Calculated properties

[r²SCAN] trigonal C₆HfNb₂Ta₉ (P31m): phonon-limited resistivity at 300 K along the best direction in r2SCAN = 24.46 μΩ cm, ratio of the highest to the lowest resistivity by direction in r2SCAN = 1.42, phonon-limited resistivity at 77 K by Ziman's formula in r2SCAN = 3.58 μΩ cm, rise of the phonon-limited resistivity with temperature at 300 K in r2SCAN = 0.405 % per K, Drude lifetime of the electrons at 300 K in r2SCAN = 30.5 fs, plasma energy in r2SCAN = 2.43 eV
[r²SCAN] orthorhombic CuLaNi₂Zn₂ (Cmmm): phonon-limited resistivity at 300 K along the best direction in r2SCAN = 12.61 μΩ cm, ratio of the highest to the lowest resistivity by direction in r2SCAN = 1.78, phonon-limited resistivity at 77 K by Ziman's formula in r2SCAN = 3.20 μΩ cm, rise of the phonon-limited resistivity with temperature at 300 K in r2SCAN = 0.352 % per K, Drude lifetime of the electrons at 300 K in r2SCAN = 12.6 fs, plasma energy in r2SCAN = 4.67 eV